Simulation summary

HSEsol run on AgInTeSe (I2₁2₁2₁, #24) finished: formation energy = -0.44 eV/atom
r2SCAN+rVV10 run on Janus SnSeS (P3m1, #156) finished: formation energy = -0.47 eV/atom
DFT (r2SCAN) run on Sc₃TiN₄ (Cmmm, #65) finished: formation energy = -2.12 eV/atom
DFT (r2SCAN) run on Zn₂Ge₂SbP₃ (C2, #5) finished: formation energy = -0.19 eV/atom
optB86b-vdW run on Sn₂SeBr₂ (R3̄m, #166) finished: formation energy = -0.63 eV/atom
DFT (r2SCAN) run on Sr₆Mg₂₃ (Fm3̄m, #225) finished: formation energy = -0.08 eV/atom
DFT (r2SCAN) run on IrPdB (Fdd2, #43) finished: formation energy = -0.31 eV/atom
DFT (r2SCAN) run on BaSrMgTeO6 (F-43m) finished: formation energy = -2.54 eV/atom
DFT (r2SCAN) run on CrTiTaO6 (P42nm) finished: formation energy = -3.00 eV/atom
r2SCAN+rVV10 run on NaSmSe₂ (R3̄m, #166) finished: formation energy = -1.98 eV/atom
DFT (r2SCAN) run on NaCaAlF6 (P321) finished: formation energy = -3.83 eV/atom
DFT (r2SCAN) run on LaPd₂Ge (Pnma, #62) finished: formation energy = -0.91 eV/atom
r2SCAN+rVV10 run on NaSbBr4 (C2/c) finished: formation energy = -1.03 eV/atom
DFT (r2SCAN) run on SrLa8MgSi6O26 (P3) finished: formation energy = -3.52 eV/atom
DFT (r2SCAN) run on Hf₁₅ZrC₈N₈ (P1, #1) finished: formation energy = -1.56 eV/atom
r2SCAN+rVV10 run on alpha-MoO₃ (Pnma, #62) finished: formation energy = -2.07 eV/atom [measured: formation enthalpy = -745 kJ/mol (orthorhombic, 298 K)]
DFT (r2SCAN) run on Cu₂CdSnSe₄ (Pmn2₁, #31) finished: formation energy = -0.45 eV/atom
DFT (r2SCAN) run on Dy3Ni3Cu (Cmcm) finished: formation energy = -0.40 eV/atom
DFT (r2SCAN) run on AgAsO₃ (P1̄, #2) finished: formation energy = -0.93 eV/atom
r2SCANh run on PrBi7In8O24 (P1) finished: formation energy = -1.66 eV/atom
r2SCAN+rVV10 run on Cu₁₆Cd₈TiSn₇Te₃₂ (I4̄2m, #121) finished: formation energy = -0.26 eV/atom
DFT (r2SCAN) run on Bi₂InO₄F (C2/m, #12) finished: formation energy = -1.66 eV/atom
DFT (r2SCAN) run on zircon-type PbThV₂O₈ (I4̄m2, #119) finished: formation energy = -2.83 eV/atom
DFT (r2SCAN) run on Nb₅C₂ (C2/c, #15) finished: formation energy = -0.42 eV/atom